{"compound": "B1 lead sulphide", "system": "Mn-on-Pb substitution", "method": "r2SCAN+rVV10", "shortest Mn–S bond length, q = 0 [Å]": 2.54, "Mn dopant offset from the lattice site at q = 0 [Å]": 0.37}
{"compound": "Ge4Se3S", "space_group": "P-1, triclinic", "system": "Mn-on-Ge substitution, an ordered alloy, on the 2i site with 1 S + 2 Se neighbours at a mean 2.53 Å", "method": "DD-RSH-CAM", "remark": "this charge state isn't settled", "shortest Mn–S bond length, q = 0 [Å]": 2.48, "Mn dopant offset from the lattice site at q = 0 [Å]": 0.47, "shortest Mn–S bond length, q = -1 [Å]": 2.54, "Mn dopant offset from the lattice site at q = -1 [Å]": 0.34}